Crystal & Symmetry & Case & Functional & Remark & Formation energy [eV] \\
\hline
Y$_{2}$AgCu$_{4}$Ga$_{3}$ & P$\bar{4}$m2 & neutral Y vacancy, 30-site supercell, all Δμ = 0 relative to the elemental phases & BEEF-vdW & doubtful: it includes the strain energy of another functional's geometry & 3.41 \\
Au$_{8}$Cu$_{3}$ & C2/m & neutral interstitial H, Cu-rich limit, 33-atom supercell & HSE06 hybrid DFT & doubtful: it includes the strain energy of another functional's geometry & 0.75 \\
Pt4SSe4Te3 & Cm & neutral S-on-Pt antisite (next to 5 Se and 1 Te), 24-atom cell, from the pure elements & MACE-MPA-0 (machine-learned potential) & doubtful: it includes the strain energy of another functional's geometry & 2.04 \\
Rh$_{6}$SnSb & Fm$\bar{3}$m & neutral Sn vacancy, 32-site supercell, all Δμ = 0 relative to the elemental phases & GGA-PBEsol & - & 4.15 \\
ordered Ta$_{0.125}$Nb$_{0.875}$P & Cmm2 & neutral Nb vacancy (site 1 of 4), 32-site supercell, all Δμ = 0 relative to the elemental phases & r2SCAN-L & doubtful: it includes the strain energy of another functional's geometry & 4.33 \\
LaRhPF & P4/nmm & neutral La-on-Rh antisite, 32-atom cell, from the pure elements & r2SCAN+D3(BJ)-ATM+SOC & doubtful: it includes the strain energy of another functional's geometry & 2.90 \\
Na$_{2}$AcSbTe$_{4}$ & P2/m & neutral Te self-interstitial, 32-site supercell, all Δμ = 0 relative to the elemental phases & r2SCAN meta-GGA & - & 0.58 \\
OsSi & Pm-3m & neutral Os vacancy, 32-atom cell, Si-rich & PET-OMAD-S (machine-learned potential) & - & 0.90 \\
YbCu$_{4}$Cd & F$\bar{4}$3m & neutral antisite Cd on the Yb sublattice, 24-site supercell, all Δμ = 0 relative to the elemental phases & rMS-RPBEl & doubtful: it includes the strain energy of another functional's geometry & 1.44 \\
Cu$_{4}$Zn$_{8}$Sn & C2/m & neutral antisite Cu on the Zn sublattice (10-fold site), 26-site supercell, all Δμ = 0 relative to the elemental phases & GGA-PBEsol & - & -0.01 \\
Y$_{2}$Ir$_{4}$GeSi$_{3}$ & P$\bar{4}$m2 & neutral antisite Ge on the Ir sublattice (site 2 of 3), 30-site supercell, all Δμ = 0 relative to the elemental phases & r2SCAN+SOC & doubtful: it includes the strain energy of another functional's geometry & 2.55 \\
MnCo$_{4}$In & F$\bar{4}$3m & neutral In vacancy, 24-site supercell, all Δμ = 0 relative to the elemental phases & r2SCAN+rVV10 & - & 2.73 \\
ordered Sn$_{0.1}$Ge$_{0.9}$ & I$\bar{4}$m2 & neutral Ge vacancy (site 5 of 5), Ge-rich limit, 30-atom supercell & GGA-PBEsol & - & 1.59 \\
Ag$_{3}$SbSe$_{3}$ & R$\bar{3}$ & neutral interstitial He, 28-site supercell, all Δμ = 0 relative to the elemental phases & PET-OMat-S (machine-learned potential) & - & 0.13 \\
YFe$_{2}$GeP & I4mm & neutral antisite Fe on the P sublattice, 25-site supercell, all Δμ = 0 relative to the elemental phases & MACE-MPA-0 (machine-learned potential) & - & 2.76 \\
InGaPSb & I212121 & neutral Ga-on-Sb antisite, 32-atom cell, from the pure elements & GGA-PBEsol & - & 1.29 \\
SrY$_{2}$Te$_{4}$ & P2/m & neutral interstitial H, 28-site supercell, all Δμ = 0 relative to the elemental phases & GGA-PBEsol & - & 1.17 \\
Ta$_{2}$MoZn & P4/mmm & neutral Zn vacancy, 32-site supercell, all Δμ = 0 relative to the elemental phases & HSE06 hybrid DFT & doubtful: it includes the strain energy of another functional's geometry & 2.62 \\
AuLi$_7$N$_2$ & Cmmm, No. 65 & neutral Li vacancy defect (VLi) (12-fold site), 40-atom supercell, elemental reference states & r2SCAN meta-GGA & - & 2.84 \\
Nb$_{2}$CuZn$_{3}$ & P6$_{3}$/mmc & neutral Nb vacancy, 36-site supercell, all Δμ = 0 relative to the elemental phases & PET-OMat-S (machine-learned potential) & - & 2.37 \\
Sr$_{2}$PtAuN & P4/mmm & neutral N vacancy, 30-site supercell, all Δμ = 0 relative to the elemental phases & GGA-PBEsol & - & 2.01 \\
In$_{3}$Ga$_{3}$Al$_{2}$N$_{8}$ & Pm & neutral N vacancy (site 8 of 8), 32-site supercell, all Δμ = 0 relative to the elemental phases & GGA-PBEsol & - & 2.91 \\
Zr3Ti4As4 & Immm & neutral Zr vacancy (11-fold site), 33-atom cell, from the pure elements & GGA-PBEsol & - & 2.89 \\
Rb$_{3}$RhF$_{6}$ & P$\bar{1}$ & neutral Rb vacancy (7-fold site), 30-site supercell, all Δμ = 0 relative to the elemental phases & r2SCAN+D3(BJ) & - & 3.96 \\